Q: What does DD-r²SCANH give for Ti3SiO8 in P-43m?
A: The smallest vertical gap relative to the band gap E_g, both from DD-r2SCANH is 0.06 eV.

Task: estimate the DD-r²SCANH with spin-orbit coupling result for β-Y2Si2O7.
Answer: smallest vertical gap relative to the band gap E_g, both from DD-r2SCANH 0.00 eV

Q: What does DD-r²SCANH with spin-orbit coupling give for In4SbP3 in P-43m?
A: The smallest vertical gap relative to the band gap E_g, both from DD-r2SCANH is 0.00 eV.

Task: estimate the DD-r²SCANH with spin-orbit coupling result for AuInSe2 in Cc.
Answer: smallest vertical gap relative to the band gap E_g, both from DD-r2SCANH 0.42 eV

Q: What does DD-r²SCANH with spin-orbit coupling give for BaHgS2 in Pmc21?
A: The smallest vertical gap relative to the band gap E_g, both from DD-r2SCANH is 0.06 eV.

Task: estimate the DD-r²SCANH with spin-orbit coupling result for xenotime-type ScAsO4.
Answer: smallest vertical gap relative to the band gap E_g, both from DD-r2SCANH 0.00 eV

Task: estimate the DD-r²SCANH with spin-orbit coupling result for Mg2ZnAs2 in P3m1.
Answer: smallest vertical gap relative to the band gap E_g, both from DD-r2SCANH 0.25 eV

Task: estimate the DD-r²SCANH with spin-orbit coupling result for Ba2Zr7O16 in R-3.
Answer: smallest vertical gap relative to the band gap E_g, both from DD-r2SCANH 0.23 eV

Q: What does DD-r²SCANH with spin-orbit coupling give for Ba3Lu2O6 in I4/mmm?
A: The smallest vertical gap relative to the band gap E_g, both from DD-r2SCANH is 0.00 eV.

Task: estimate the DD-r²SCANH with spin-orbit coupling result for CdAlSbTe in Pmn21.
Answer: smallest vertical gap relative to the band gap E_g, both from DD-r2SCANH 0.00 eV

Task: estimate the DD-r²SCANH with spin-orbit coupling result for Zr3WN6 in Cmc21.
Answer: smallest vertical gap relative to the band gap E_g, both from DD-r2SCANH 0.32 eV

Q: What does DD-r²SCANH with spin-orbit coupling give for Ga4Sb3As in I-42m?
A: The smallest vertical gap relative to the band gap E_g, both from DD-r2SCANH is 0.00 eV.

Task: estimate the DD-r²SCANH with spin-orbit coupling result for ZnAlON in Pca21.
Answer: smallest vertical gap relative to the band gap E_g, both from DD-r2SCANH 0.00 eV

Q: What does DD-r²SCANH give for ScB3O6 in C2?
A: The smallest vertical gap relative to the band gap E_g, both from DD-r2SCANH is 0.34 eV.

Task: estimate the DD-r²SCANH with spin-orbit coupling result for Y4Te3Se2S2 in C2/m.
Answer: smallest vertical gap relative to the band gap E_g, both from DD-r2SCANH 0.04 eV

Task: estimate the DD-r²SCANH with spin-orbit coupling result for Ga7Te10 in R32.
Answer: smallest vertical gap relative to the band gap E_g, both from DD-r2SCANH 0.08 eV

Task: estimate the DD-r²SCANH with spin-orbit coupling result for Bi2Al4O9 in Pbam.
Answer: smallest vertical gap relative to the band gap E_g, both from DD-r2SCANH 0.00 eV

Q: What does DD-r²SCANH with spin-orbit coupling give for Zr3TiO8 in P-43m?
A: The smallest vertical gap relative to the band gap E_g, both from DD-r2SCANH is 0.00 eV.

Q: What does DD-r²SCANH with spin-orbit coupling give for MgZn3O4 in Pm-3m?
A: The smallest vertical gap relative to the band gap E_g, both from DD-r2SCANH is 1.28 eV.

Task: estimate the DD-r²SCANH with spin-orbit coupling result for GeSiO4 in I-4.
Answer: smallest vertical gap relative to the band gap E_g, both from DD-r2SCANH 0.09 eV

Q: What does DD-r²SCANH give for Li2V4O11 in C2?
A: The smallest vertical gap relative to the band gap E_g, both from DD-r2SCANH is 0.48 eV.

Task: estimate the DD-r²SCANH with spin-orbit coupling result for CaGe3Se4 in Pm.
Answer: smallest vertical gap relative to the band gap E_g, both from DD-r2SCANH 0.01 eV

Task: estimate the DD-r²SCANH with spin-orbit coupling result for CaTi2SnO6 in Pmn21.
Answer: smallest vertical gap relative to the band gap E_g, both from DD-r2SCANH 0.00 eV

Task: estimate the DD-r²SCANH with spin-orbit coupling result for KSbP2Se6 in P21.
Answer: smallest vertical gap relative to the band gap E_g, both from DD-r2SCANH 0.09 eV

Q: What does DD-r²SCANH with spin-orbit coupling give for Ga5As3Se3 in Cm?
A: The smallest vertical gap relative to the band gap E_g, both from DD-r2SCANH is 0.00 eV.

Q: What does DD-r²SCANH give for CsSmO2 in P63/mmc (remark: 4f levels left out)?
A: The smallest vertical gap relative to the band gap E_g, both from DD-r2SCANH is 0.14 eV.

Task: estimate the DD-r²SCANH with spin-orbit coupling result for Ga2Te3 in Cc.
Answer: smallest vertical gap relative to the band gap E_g, both from DD-r2SCANH 0.21 eV

Q: What does DD-r²SCANH with spin-orbit coupling give for C-type Y2O3?
A: The smallest vertical gap relative to the band gap E_g, both from DD-r2SCANH is 0.03 eV.

Q: What does DD-r²SCANH with spin-orbit coupling give for Tl2PbZrS4 in C2/c?
A: The smallest vertical gap relative to the band gap E_g, both from DD-r2SCANH is 0.91 eV.

Q: What does DD-r²SCANH with spin-orbit coupling give for AlSiTe3 in P-31m?
A: The smallest vertical gap relative to the band gap E_g, both from DD-r2SCANH is 0.14 eV.

Task: estimate the DD-r²SCANH with spin-orbit coupling result for CuPO4 in C2/c.
Answer: smallest vertical gap relative to the band gap E_g, both from DD-r2SCANH 0.00 eV

Q: What does DD-r²SCANH with spin-orbit coupling give for Tl2Te3O7 in P-1?
A: The smallest vertical gap relative to the band gap E_g, both from DD-r2SCANH is 0.11 eV.